Computed values

* non-crystalline Ga2O3, Ga atom (bonded to 5 O; 2.80 Å from the defect) at interstitial H (charge +1; as a hydroxyl; nearest metals Ga at 2.5 Å, Ga at 2.5 Å, Ga at 2.6 Å, Ga at 2.8 Å and Ga at 2.8 Å): r2SCAN (remark: not checked against measurements; a learned potential made the glass; without the cell's charged background, about 0.2 eV higher per unit of positive charge; with the core hole its sign may differ) initial-state Ga 1s binding-energy shift (relative to its element's mean in the defect-free film) -0.24 eV, initial-state Ga 1s binding-energy shift (relative to the same atom without the defect) -0.04 eV